cubic SnBaO₃, carriers: electrons, per-atom: 0.02
functional: r2SCAN
SC transition temperature (r2SCAN, electron-doped, 0.02 e⁻/atom): 0.0 K
r2SCAN superconducting transition temperature from anisotropic theory with 0.02 added electrons per atom: 0.0 K
EPC constant λ at an n-type doping level of 0.02 electrons/atom (r2SCAN): 0.14
ω_log (r2SCAN, electron doping of 0.02 e/atom): 53.2 meV